DFT results

RPBE//rev-vdW-DF2 gives Zn(C2H5)F(a) → Zn(C2H5)(a) + F(a) on the Ru(0001) facet (remark: the top lies below the separated reactants or products) a reaction barrier measured from the adsorbed reactant of -0.07 eV and an apparent activation barrier, referenced to the gas-phase reactant of -0.55 eV.
optB88-vdW//rev-vdW-DF2 predicts that CCC(C)O* → CCO* + C2* on Mo(110) (remark: the same calculation in rev-vdW-DF2 missed its lab check) has a reaction barrier measured from the adsorbed reactant of 0.43 eV.
rev-vdW-DF2 gives C2H2(ads) → CHC(ads) + H(ads) on Rh(111) at a CH3C precoverage of 4.0 nm⁻² (1.01 nm² of surface per periodic cell) (remark: this method missed its lab check on clean surfaces' barriers) a reaction barrier measured from the adsorbed reactant of 0.99 eV, a reverse barrier referenced to the products adsorbed separately of 0.72 eV and a ΔETS relative to the clean surface (gas-phase reference for both) of 0.16 eV.
optB88-vdW//rev-vdW-DF2 gives the reaction Ir(MeCp)(cod)* → Ir(cyclo[CCH2CH2CHCHCH2CH2CH])(MeCp)* + H* on Ir(111) precovered with 1.2 (MeCp) per nm² (1.61 nm² cell, cod: 1,5-cyclooctadiene) (remark: the same calculation in rev-vdW-DF2 missed its lab check on clean surfaces' barriers; the barrier may be too high, as the path starts above the reactants' lowest state) a reaction barrier measured from the adsorbed reactant of 1.08 eV.